First-principles data

With r2SCAN ΔSCF on r2SCAN+rVV10 geometries, we obtain for a surface Cu atom (bonded to 9 Cu, and to 2 C of the adsorbate; 0.1 Å above the adsorbate-free surface's top heavy atom) beside intact adsorbed hexafluoroacetylacetone (enol) on clean (111) surface of copper (1.14 nm⁻² coverage) (remark: its lab check passed, but had no case like this) a binding energy of the Cu 2p3/2 photoemission line (zero at the Fermi level, calibrated using one measured line) of 932.83 eV, a Cu 2p3/2 core-level shift with respect to the substrate line of 0.02 eV, a Cu 2p3/2 CLS in the initial-state approximation, relative to the substrate peak of 0.00 eV and a final-state relaxation term in BE(Cu 2p3/2) − BE(substrate Cu 2p3/2) of 0.02 eV.